Simulation summary

r2SCAN+rVV10 gives the Ag(111) surface carrying 10.4 adsorbed bromine atoms per nm², with no termination before adsorption (in-plane supercell area: 0.86 nm2) (remark: a rebuilt layer, which a real surface needn't reach; from a provisional projection) a mean Ag–Ag back-bond ICOHP before modification (intact bonds, lifted surface Ag bonded to 4 added Br) of -0.66 eV and an average ICOHP per intact back bond to Ag on the modified surface (raised surface Ag coordinated by 4 added Br) of -0.25 eV.